Calculated properties

Mg2Cu3Si (space group R-3m) was studied in HISS, where its volume equals 14 Å³ per atom.

Within DFT-r2SCAN, GaSH (space group P-6m2) is found to have a volume of 12 Å³ per atom.